DFT results

PET-OMat-S (machine-learned potential) run on CaLiBi [P4/nmm, no. 129] finished: shear modulus (VRH average) = 23.02 GPa, modulus of elasticity (Hill average) = 55.38 GPa, stiffness matrix element C11 = 69.23 GPa, stiffness matrix element C12 = 10.99 GPa, stiffness matrix element C13 = 19.77 GPa, stiffness matrix element C33 = 43.46 GPa